crystal & space group & method & result \\
\hline
As3Se4 & C2/m & r²SCAN+rVV10 & ω_p 3.09 eV; RMS Fermi velocity 6.08 ×10⁵ m/s; ρ·λ 33.8 ×10⁻¹⁶ Ω m²; lowest plasma frequency ω_p 1.64 eV; plasma frequency along the direction where it is highest 4.04 eV; resistivity scaling figure of merit ρλ for the best axis 20.7 ×10⁻¹⁶ Ω m² \\
HgBi2 & C2/c & r²SCAN+rVV10 & DOS at the Fermi level 0.38 per eV per atom \\
In4Ga3Sn & Pc & r2SCAN & formation energy from the elements 0.1 eV atom⁻¹ \\
C16H20CoN14S2 & P-1 & r²SCAN+rVV10 & elastic constant C24 0.6 GPa; elastic constant C25 -0.9 GPa; elastic constant C26 1.9 GPa; elastic constant C34 -8.5 GPa; elastic constant C35 -4.6 GPa; elastic constant C36 3.6 GPa \\
Cs2PbUS4 & P2/m & r²SCAN+rVV10 & magnitude of m_s(U) with SOC 1.80 Bohr magnetons \\
La6CoIn & C2/m & r2SCAN & DOS at the Fermi level 0.98 per eV per atom \\
Ba3Pd & Pnma & r2SCAN & V_zz at the Pd nucleus 6.00 ×10²¹ V/m²; η_Q(Pd) 0.79; abs(C_Q) for Pd 95.7 MHz; maximum palladium nuclear quadrupole resonance (NQR) frequency 26.2 MHz \\
C10H8N2O4S & P-1 & r²SCAN+rVV10 & mean atoms-in-molecules (AIM) basin volume for C 9.7 Å^3; mean atoms-in-molecules (AIM) basin volume for H 5.2 Å^3; mean atoms-in-molecules (AIM) basin volume for O 16.9 Å^3; mean atoms-in-molecules (AIM) basin volume for N 9.7 Å^3; mean atoms-in-molecules (AIM) basin volume for S 23.8 Å^3 \\
CsLi2SbI6 & R-3 & r²SCAN+rVV10 shifted to the HSE06 gap & n(0) 2.13; high-frequency relative permittivity 4.52; n(589 nm) 2.30; double refraction at long wavelengths 0.063; optical anisotropy Δn (589 nm) 0.098; Abbe number V_d 7.4 \\
K2Mn2(P2O7)F2 & Pbcn & r²SCAN+U & effective mass of electrons 0.52 m0 \\
MgVSiO5 & P1 & r²SCAN+U & elastic constant C24 10.7 GPa; elastic constant C25 7.0 GPa; elastic constant C26 -41.1 GPa; elastic constant C34 5.5 GPa; elastic constant C35 23.1 GPa; elastic constant C36 -16.5 GPa \\
Ti3NiIr2In2Al & Amm2 & r2SCAN & reflectance (λ = 450 nm) 54 %; reflectance (λ = 550 nm) 53 %; reflectance (λ = 633 nm) 57 %; reflectance (λ = 650 nm) 58 % \\